Calculated properties

Compound  System  Functional  Remark  Result
amorphous SiO₂ with 4.1 OH per 100 Å² of surface  RuO4 adsorbed on a full inhibitor layer of trimethoxy(phenyl)silane (bound by SiPh(OMe)3 + H* → SiC8H11O2* + CH4O; 2.1 per nm²), less one molecule per cell,, 1.45 nm² cell  r2SCAN+rVV10  one patch of a glass that a learned potential made; the reference layer relaxed to a lower form; the slab has a lower form  shortest distance from the molecule's Ru to the surface's O 3.12 Å; height of the precursor's Ru above the undisturbed layer's top heavy atom -3.0 Å; net Bader charge of the adsorbed molecule -0.04 e
OH-terminated a-MoO₃ (4.1 OH/nm²) as a model for molybdenum native oxide  (benzene)(1,3-cyclohexadiene)ruthenium adsorbed, 1.46 nm² cell  r2SCAN+rVV10  one patch of a glass that a learned potential made  shortest distance from the molecule's Ru to the surface's O 2.05 Å; elongation of the molecule's most stretched Ru-C bond on adsorption 10 %; net Bader charge of the adsorbed molecule 1.61 e